Simulation summary

Ru(0001), with a quarter layer of O in hcp hollows (2×2), band of the rock of CH3 bonded to In (4 modes per cell) at the reacting site after the step InMe3 → InMe2* + Me*, 1.0 nm² cell | r2SCAN+rVV10 (remark: such values missed their lab check in r2SCAN+rVV10; the product may have lower forms) | position of the band's lowest-lying mode in the harmonic approximation: 677 1/cm | harmonic wavenumber of the highest mode in the band: 754 1/cm
Si(111) slab with H atoms on the remaining surface sites, band of the rock of SiH3 bonded to Si (mixed with the motion of the slab's own bonds; 4 modes per cell) at the reacting site after the step Si2H6(g) → SiH3* + SiH3* (at two neighbouring top atoms (bare Si and bare Si)), 1.2 nm² cell | r2SCAN+rVV10 (remark: the product may have lower forms) | position of the band's lowest-lying mode in the harmonic approximation: 512 1/cm | harmonic wavenumber of the highest mode in the band: 524 1/cm
amorphous SiO2 surface model (OH coverage = 4.1 nm⁻²), band of the O-H stretch of OH bonded to Si (2 modes per cell) at the reacting site before the step O-H* + Si(nPr)(OMe)3 → O-Si(OMe)3* + C3H8, 1.5 nm² cell | r2SCAN+rVV10 (remark: such values missed their lab check in r2SCAN+rVV10; one small patch, and a learned potential made the glass) | position of the band's lowest-lying mode in the harmonic approximation: 3831 1/cm | harmonic wavenumber of the highest mode in the band: 3861 1/cm | ω_harm for an E-field along the surface normal: 3859 1/cm | harmonic frequency for in-plane polarization: 3835 1/cm
amorphous Si3N4 slab bearing 4.3 NH2 and 4.3 NH per square nanometer of surface, band of the Si-N stretch of NH2 bonded to Si (mixed with the motion of the slab's own bonds; the higher in wavenumber of 2 such; 4 modes per cell) at the reacting site before the step N-H* + SiMe3(NMe2) → N-SiMe3* + HNMe2, 1.2 nm² cell | r2SCAN+rVV10 (remark: such values missed their lab check in r2SCAN+rVV10; one small patch, and a learned potential made the glass) | position of the band's lowest-lying mode in the harmonic approximation: 806 1/cm | harmonic wavenumber of the highest mode in the band: 875 1/cm | ω_harm for an E-field along the surface normal: 858 1/cm | harmonic frequency for in-plane polarization: 864 1/cm